rhombohedral HfNbTi3C5 in #160, neutral antisite Ti on the Nb sublattice, 40-atom supercell by r2SCAN → mean outward shift of the defect site's first shell of neighbours -0.020 Å, largest shift of a host atom 0.024 Å
rhombohedral ZrTi2V2N5 in #166 by r2SCAN → density of states within about 0.4 eV of the Fermi level 0.570 states/eV per atom